Simulation summary

PBEsol run on Ag1 Ni7 [Fm-3m] finished: D(E) averaged from about 0.4 eV below to about 0.4 eV above E_F = 1.553 states/eV per atom, spin polarization near the Fermi level = -57.82 %, maximum site-projected spin moment = 0.602 μB
PBE+D3(BJ) run on Mo2 Re1 S6 [Cm], atomically thin sheet, 1 layer finished: D(E) averaged from about 0.2 eV below to about 0.2 eV above E_F = 0.497 states/eV per atom
r2SCAN run on Ge2 Sb2 Se5, neutral Se vacancy (V(Se)) (next to 3 Ge and 3 Sb) in a sheet, 36-atom cell, from the pure elements finished: formation energy = 1.97 eV
SevenNet-l3i5 (machine-learned potential) run on zinc-blende CdSe [F-43m], (110) surface, 11.0 Å film finished: surface energy γ = 0.28 J m⁻²
HSE06@PBE run on CO2, (0001) film, about 8 Å thick, with Se for the outermost O finished: IP = 5.68 eV
PBEsol run on Cd2 Cl1 P1 [P3m1], (11-20) surface plane, 8.6 Å film finished: electron affinity (EA) = 4.46 eV
HSE06 run on tetragonal chalcocite (Cu2S) finished: calculated minimum direct energy gap = 1.934 eV [experimental value: Cu2S (γ): smallest direct gap 1.7 eV (film, 300 K, transmission and reflection)]
PBEsol run on Al2 Ga1 In1 P4 [Cm], (010) surface plane, 7.9 Å film finished: IP = 5.51 eV
PBEsol run on LiCd, (111) film, about 8 Å thick, with Zn for the outermost Cd finished: D(E) averaged from about 0.2 eV below to about 0.2 eV above E_F = 0.476 states/eV per atom
PBE0@PBE run on ordered AlSe0.5S0.5 [P-6m2] finished: calculated widest band gap in the vicinity of the Fermi level = 2.582 eV, calculated E_gap (HOMO-LUMO) = 2.582 eV
PET-OMat-S (machine-learned potential) run on AuGaTe2 [P3m1] finished: average volume per atom = 31.9 Å^3/atom
r2SCAN run on Cd1 Mg1 S4 Zn2 [P3m1], (11-20) surface plane, 3.9 Å film finished: electron affinity (EA) = 3.17 eV